{"compound": "lateral Si diffusion within the coincidence-lattice interface of Rh(111) on N-terminated TiN(111)", "system": "commensurate 16:13 interface supercell, rotated 13.9°, TiN strained -0.4%/-0.4%", "method": "RPBE", "remark": "the same calculation in r2SCAN missed its lab check; an idealized interface", "migration energy of the substitutional silicon–rhodium vacancy complex along [-101] [eV]": 1.20, "migration energy of the substitutional silicon–rhodium vacancy complex along [1-21] [eV]": 1.20}